First-principles data

Q: What does PBEsol+D3 give for AlGa5N5P in P1 (remark: doubtful: it includes the strain energy of another functional's geometry)?
A: The enthalpy of mixing ΔH_mix from the R3 end members Al6N5P and Ga6N5P is 3.771 meV atom⁻¹.